Computed values

crystal; method; remark; result
a single Ir adatom on Mo(110), with half a layer of O in threefold hollows (2×1); RPBE; "the same calculation in r2SCAN+rVV10 missed its lab check on barriers; the adatom is metastable, as it's lower once it enters or rearranges the surface"; "hopping diffusion barrier in the easiest direction 0.959 eV; hopping diffusion barrier in the second easiest direction 1.541 eV"
isolated Cu adatom on Cu(111) with 0.25 ML of Ta substituted into the surface layer; RPBE; "not checked against measurements; the added element's arrangement is assumed"; "hopping diffusion barrier in the easiest direction 0.164 eV; barrier for exchange with a surface atom 0.340 eV"
isolated Cu adatom on a pseudomorphic Pt monolayer on Ir(111); r2SCAN+rVV10; "not checked against measurements; the added element's arrangement is assumed"; hopping diffusion barrier in the easiest direction 0.174 eV
individual Cl atom on an uncovered TiN(100) substrate; r2SCAN+rVV10; "this method missed its lab check on barriers; the program warned about an electronic state"; hopping diffusion barrier in the easiest direction 0.340 eV
isolated Mo adatom on a pseudomorphic W monolayer on Ru(0001); DFT-PBEsol; "not checked against measurements; the added element's arrangement is assumed"; hopping diffusion barrier in the easiest direction 0.289 eV
a single C adatom on Al(111); DFT-PBEsol; the same calculation in r2SCAN+rVV10 missed its lab check on barriers; hopping diffusion barrier in the easiest direction 0.597 eV
Mo monomer on W(110) with a quarter of the first-layer atoms replaced by Ga; r2SCAN+rVV10; "not checked against measurements; the added element's arrangement is assumed"; hopping diffusion barrier in the easiest direction 1.457 eV
a single Mo adatom on Co(0001) with Ni in a quarter of its top layer; r2SCAN+rVV10; "not checked against measurements; functionals disagree on its spin; the added element's arrangement is assumed"; hopping diffusion barrier in the easiest direction 0.273 eV
a single Mg adatom on Si(111), with one CH3 on each top Si atom; rev-vdW-DF2; the same calculation in r2SCAN+rVV10 missed its lab check on barriers; hopping diffusion barrier in the easiest direction 0.003 eV
a single W adatom on Ta(110); DFT-PBEsol; the same calculation in r2SCAN+rVV10 missed its lab check on barriers; hopping diffusion barrier in the easiest direction 0.786 eV
one Sn adatom on pristine θ-TaN(0001) with Ta termination; RPBE; the same calculation in r2SCAN+rVV10 missed its lab check on barriers; hopping diffusion barrier in the easiest direction 0.154 eV
Cu_1 on bare monoclinic HfO2(-111); DFT-PBEsol; the same calculation in r2SCAN+rVV10 missed its lab check on barriers; hopping diffusion barrier in the easiest direction 0.602 eV